Calculated properties

At the scalar-relativistic Hartree-Fock level, a pair of neutral B and O atoms in vacuum (head-on approach along the lowest potential curve found, at the stated c.m. energy) (remark: not checked against measurements) shows a r_min(E = 1 eV) of 0.912 Å, a r_min(E = 3 eV) of 0.885 Å, a r_min(E = 10 eV) of 0.818 Å, a r_min(E = 30 eV) of 0.711 Å, a r_min(E = 100 eV) of 0.544 Å and a r_min(E = 300 eV) of 0.3503 Å.
According to harmonic transition-state theory on r²SCAN+rVV10//rev-vdW-DF2, the reaction H2* → 2 H* on Mo(321) precovered with 13.5 H per nm² (1.11 nm² cell) (remark: the same calculation in rev-vdW-DF2 missed its lab check on clean surfaces' barriers) has a log10 of the forward rate constant in s⁻¹ at 200 °C of 13.0, a log10 of the forward rate constant in s⁻¹ at 300 °C of 13.1, a log10 of the forward rate constant in s⁻¹ at 400 °C of 13.0, a log10 of the reverse rate coefficient in s⁻¹ per surface site at 300 °C, for unit coverages of the reacting species of 6.9 and a log10(s_r) at 300 °C, with s_r the reactive sticking coefficient without blocking by the layer of -0.1.
At the r²SCAN level, Mg-substituted polar orthorhombic Hf0.5Zr0.5O2 with Mg on 3.12% of cation sites and 1.56% of the O sites vacant to compensate it ((111) film, -1% biaxial strain, one Zr16Hf15MgO63 SQS, lowest-barrier unconstrained switching path found, 32 f.u.) (remark: not checked against measurements) shows a ΔE_sw (switching barrier) of 29.7 meV per formula unit.
At the harmonic transition-state theory on optB88-vdW//rev-vdW-DF2 level, Mo(NH2)* dissociation to Mo(NH)* and H* on the Mo/N termination of β-Mo2N(001) (remark: the same calculation in rev-vdW-DF2 missed its lab check on barriers; the program warned about an electronic state) shows a log10 of the reverse rate coefficient in s⁻¹ per surface site at 300 °C, for unit coverages of the reacting species of 2.3.
According to scalar-relativistic PBE0, a pair of neutral Ar and Ag atoms in vacuum (head-on approach along the lowest potential curve found, at the stated c.m. energy) (remark: not checked against measurements) has a r_min(E = 1 eV) of 2.236 Å, a r_min(E = 3 eV) of 1.927 Å, a r_min(E = 10 eV) of 1.618 Å, a r_min(E = 30 eV) of 1.344 Å, a r_min(E = 100 eV) of 1.046 Å and a r_min(E = 300 eV) of 0.809 Å.
At the harmonic transition-state theory on rev-vdW-DF2 level, the reaction Co(CH2CHCH)(CO)3* → Co(CO)3* + CH2CHCH* on Si-terminated CoSi2(111) (remark: this method missed its lab check on barriers; further bonds break past the saddle) shows a log10 of the forward rate constant in s⁻¹ at 200 °C of 8.7, a log10 of the forward rate constant in s⁻¹ at 300 °C of 9.4, a log10 of the forward rate constant in s⁻¹ at 400 °C of 9.9 and a log10 of the reverse rate coefficient in s⁻¹ per surface site at 300 °C, for unit coverages of the reacting species of 4.1.
According to r²SCAN, an H atom (of a hydroxyl; nearest O at 0.979 and 1.87 Å; its O has In at 2.12 Å (which has 5 O), In at 2.31 Å (6 O)) at interstitial H (charge +1; as a hydroxyl; nearest metals In at 2.5 Å, Ga at 2.6 Å, In at 2.7 Å, In at 2.7 Å and In at 2.8 Å) in amorphous In-Ga-Zn-O (In:Ga:Zn = 3:1:1) (remark: such values missed their lab check, which had only other elements; a learned potential made the glass) has a C_Q(²H) of 0.249 MHz and an EFG tensor asymmetry of 0.04.
At the r²SCAN ΔSCF on HSE06 geometries level, a Si atom (bonded to 1 O at 1.64 Å, 2 N at 1.73 to 1.76 Å and 1 Si at 2.52 Å; 1.4 Å from the defect's centre; 5.0 Å into the amorphous Si4O5N2 from the interface) at an O vacancy (charge 0; 4.8 Å into the amorphous Si4O5N2 from the interface) in a stack of (001)Si/Si4O5N2 structure (remark: atoms' shifts narrowly missed their lab check; one small model of the interface; the frozen core made Si's shifts 12% too large in test molecules) shows a ΔE_B(Si 2p) relative to the same atom in the defect-free system of -0.70 eV.